DFT results

Formula; Symmetry; System; Theory; Remark; Result
fcc potassium metal; -; neutral O interstitial defect, 27-atom supercell; PBE+D3(BJ); -; D(E) averaged from about 0.4 eV below to about 0.4 eV above E_F 0.687 states/eV per atom
InGaP2; R-3m; neutral Ga-on-P antisite defect, 28-atom supercell; GGA-PBEsol; -; D(E) averaged from about 0.4 eV below to about 0.4 eV above E_F 0.334 states/eV per atom
corundum-type titanium sesquioxide; -; neutral O vacancy defect, 40-atom supercell; GFN1-xTB (tight binding); -; D(E) averaged from about 0.4 eV below to about 0.4 eV above E_F 1.449 states/eV per atom
InGaNSb; R3m; Cd substituting for Ga, 1 in 7; GGA-PBE; -; D(E) averaged from about 0.4 eV below to about 0.4 eV above E_F 0.253 states/eV per atom
Y3Ti3Al2C2; P4mm; -; vdW-DF; -; D(E) averaged from about 0.4 eV below to about 0.4 eV above E_F 0.680 states/eV per atom
GeSiCSn; R3m; As at the Sn position, site fraction 1/7; GGA-PBEsol; -; D(E) averaged from about 0.4 eV below to about 0.4 eV above E_F 0.153 states/eV per atom
TiVCr2O4Cl4; -; ultrathin sheet; GGA-PBEsol; -; "D(E) averaged from about 0.4 eV below to about 0.4 eV above E_F 0.441 states/eV per atom; spin polarization near the Fermi level 78.94 %; largest atomic spin magnetic moment 2.913 μ_B; mixing energy relative to isostructural VCrO2Cl2 and TiCrO2Cl2 sheets -16.34 meV/atom"
TiZrS2Se2; P-3m1; -; PBE+D3(BJ); -; D(E) averaged from about 0.4 eV below to about 0.4 eV above E_F 0.275 states/eV per atom
Ca2Pb3Sn3; P-4m2; Y substituting for Ca (next to 4 Pb and 8 Sn), 12.5% Y; GGA-PBEsol; doubtful; D(E) averaged from about 0.4 eV below to about 0.4 eV above E_F 0.437 states/eV per atom
Remeika phase La3Co4Sn13; -; -; r²SCAN; doubtful; D(E) averaged from about 0.4 eV below to about 0.4 eV above E_F 0.371 states/eV per atom
NbWMo2S8; P3m1; neutral S vacancy defect (site 4 of 8), 36-atom supercell; PBE+D3(BJ); -; D(E) averaged from about 0.4 eV below to about 0.4 eV above E_F 0.212 states/eV per atom
MgMnMo2N4; P-3m1; -; GGA-PBEsol; -; "D(E) averaged from about 0.4 eV below to about 0.4 eV above E_F 0.292 states/eV per atom; spin polarization near the Fermi level -0.30 %; largest atomic spin magnetic moment 1.699 μ_B"
SrGa2H2; P-3m1; -; GGA-PBE; -; D(E) averaged from about 0.4 eV below to about 0.4 eV above E_F 0.061 states/eV per atom
silver subfluoride (Ag2F); P-3m1; -; LAK; -; D(E) averaged from about 0.4 eV below to about 0.4 eV above E_F 0.109 states/eV per atom
Fe2Pt3Ni3; P-4m2; neutral Fe vacancy defect (next to 8 Ni and 4 Pt), -2% biaxial strain in the (001) plane, 32-atom supercell; GGA-PBEsol; -; "D(E) averaged from about 0.4 eV below to about 0.4 eV above E_F 0.958 states/eV per atom; spin polarization near the Fermi level -35.60 %; cell spin magnetic moment 33.99 μ_B; largest atomic spin magnetic moment 3.052 μ_B"
KLi3; Fm-3m; -; r²SCAN; -; D(E) averaged from about 0.4 eV below to about 0.4 eV above E_F 0.580 states/eV per atom
Fe2PCl; -; Si at the P position in a sheet, 25% Si doping; LDA; -; "D(E) averaged from about 0.4 eV below to about 0.4 eV above E_F 0.889 states/eV per atom; spin polarization near the Fermi level -18.00 %"
ZrSiO; P4/nmm; -; optB88-vdW; -; D(E) averaged from about 0.4 eV below to about 0.4 eV above E_F 0.197 states/eV per atom
Ba2FeNbO6; P4/mmm; -; GGA-PBEsol; not the ground state; "D(E) averaged from about 0.4 eV below to about 0.4 eV above E_F 0.229 states/eV per atom; spin polarization near the Fermi level -38.38 %; largest atomic spin magnetic moment 3.299 μ_B"
GST124; R-3m; neutral Ge vacancy defect, 28-atom supercell; optB88-vdW; -; D(E) averaged from about 0.4 eV below to about 0.4 eV above E_F 0.462 states/eV per atom
vanadium monoselenide; P63/mmc; -; r2SCAN+rVV10; not the ground state; "D(E) averaged from about 0.4 eV below to about 0.4 eV above E_F 0.409 states/eV per atom; spin polarization near the Fermi level 26.22 %; largest atomic spin magnetic moment 2.313 μ_B"
hexagonal close-packed elemental silver; -; -; SCC-DFTB (tight binding); -; D(E) averaged from about 0.4 eV below to about 0.4 eV above E_F 0.334 states/eV per atom
Ge2CrWTe6; -; ultrathin sheet; GGA-PBEsol; doubtful: a missing or small moment may come from starting with too little spin, or none; "D(E) averaged from about 0.4 eV below to about 0.4 eV above E_F 0.625 states/eV per atom; spin polarization near the Fermi level 1.00 %"
rock-salt niobium monocarbide; Fm-3m; Si at the C position, 25% Si doping; PW91; -; D(E) averaged from about 0.4 eV below to about 0.4 eV above E_F 0.456 states/eV per atom